We ran HSE06 (relaxed in HSE06) on an O vacancy in amorphous In-Ga-Sn oxide (In:Ga:Sn = 4:1:1) (remark: a learned potential made the glass; not checked against measurements) and found that its standard deviation among sites of the lowest single-hop migration barrier of the vacancy, charge state +2 is 0.43 eV.
When the transition state for acid hydrolysis of the In-N bond of In(OH)₂(H₂O)-NHIn(OH)₂(H₂O) (an InN cluster model) by H₃O⁺ in water (3 further explicit waters, etchant at 1 mol/L, hydrolysis; at this point: In-N breaks and H transfer) is calculated with B3LYP-D4/C-PCM, the distance between the central In and the leaving N is 2.908 Å and the absolute value of the imaginary frequency is 152 cm^-1.
When an In atom (bonded to 6 O at 2.11 to 2.41 Å) in amorphous In-Zn mixed oxide with a molar In-to-Zn ratio of 1:2 (pristine structure from quench run 4) is calculated with DFT-r2SCAN (remark: such values missed their lab check, which had only other elements; a learned potential made the glass; the sign means little, as η is near 1), the ¹¹⁵In NMR quadrupolar coupling parameter C_Q is 186 MHz and the EFG tensor asymmetry is 0.92.
We ran r2SCAN+rVV10 on one F atom on free-standing monolayer h-BN with a six-atom hole (one ring) (remark: barely checked against measurements) and found that its BE at the most stable site (vs. gas-phase atom, positive if bound) is 5.57 eV, its deepest-site energy referenced to half the gas-phase F₂ energy, negative if favorable is -4.73 eV and its deepest-site energy with respect to the adsorbed atom on the undefected layer is -3.94 eV.
We ran a mean-field microkinetic model on optB88-vdW//rev-vdW-DF2 (worse than guessing on published processes) on thermal ALD of Ti5Si3 on Si/Ti-terminated Ti5Si3(0001) from Ti(CH3)2Cp2, then SiH4, then H2 (doses: 10 Pa for 2 s then 100 Pa for 10 s then 100 Pa for 10 s, with 5 s purges) (remark: this model missed its lab check; the model has no sink for the precursor's carbon, so any that stays limits growth; saturation is unsure, as dense layers rebuild the surface; no growth of Ti5Si3, with solid SiC favoured; that may be false, as this functional puts deposition too far uphill) and found that its net GPC (Si, 300 °C) is 0.00 atoms/nm², its net GPC (Ti, 300 °C) is 0.00 atoms/nm², its net GPC (Si, 400 °C) is 0.00 atoms/nm² and its net GPC (Ti, 400 °C) is 0.00 atoms/nm².
We ran r2SCAN+rVV10 on CoCp2 adsorbed on hydroxylated β-Ga2O3(010), with 5.8 terminal OH and 5.8 bridging OH per nm² (0.73 intact molecules per nm²) (remark: not checked against measurements) and found that its E_ad (negative values indicate attraction to the surface) is -0.99 eV.
When the band of the bend of OH bonded to Hf and Si (mixed with the Si-O stretch of O bonded to Hf and Si; one mode per cell) at the reacting site after the step O-H* + O-Hf(OH)3* → (O)2Hf(OH)2* + H2O (earlier: HfCl4 binds at O-H and loses Cl as HCl, then H2O replaces the grafted group's Cl with OH, releasing HCl (three times)) on a-SiO₂ (4.1 OH/nm²) (cell area 1.5 nm²) is calculated with DFT-PBEsol (remark: not checked against measurements; one small patch, and a learned potential made the glass; the product may have lower forms; rough, from few k-points), the in-plane infrared intensity I_x + I_y per cell is 430 km/mol.
We ran DFT-HSE06 on substitutional N next to substitutional Mg (N_{C}–Mg_{C}) in cubic diamond (carbon) (charge +1, spin 1, about C3v symmetry, nucleus: C with 4 C at 1.52 to 1.55 Å, 2.32 Å from the atom with the most spin, mean of 6 alike) and found that its isotropic ¹³C hyperfine coupling constant is 12.0 MHz, its ¹³C anisotropic hyperfine parameter b (A∥ = a + 2b) is 2.55 MHz, its N↑ − N↓ in the atom's Voronoi cell is 0.036 electrons, its atomic s spin population ρ_s (PAW sphere) is 0.004 electrons and its l = 1 component of the spin population in the atom's PAW sphere is 0.024 electrons.